Calculated properties

| Crystal | Space group | Case | Method | Remark | Activation energy of diffusion at a fixed vacancy concentration [eV] |
|---|---|---|---|---|---|
| TiSi2 | Cmcm | Ga migration by the vacancy mechanism, on Si's site, paired with a vacancy of Si, axes a < c < b | r2SCAN meta-GGA | this method missed its lab check | 0.94 |